First-principles data

Crystal; System; Functional; Remark; Stable charge state at the VBM of 4H-SiC [e]; Stable charge state at the CBM of 4H-SiC [e]
C dangling bond (backed by three Si, a C adatom over a second-layer C) with added NH2 near the interface of SiO2 on the polar faces of 4H-SiC; 0.4 Å into a-SiO2 from interface 1 (a-SiO2 on Si-face (0001) 4H-SiC); HISS; "one site in one model; shallow levels aren't counted; a lower structure may be missing; the passivant also bonds to other atoms; the defect moves or rebonds away from this site; its depth differs with its charge"; 2; 0.00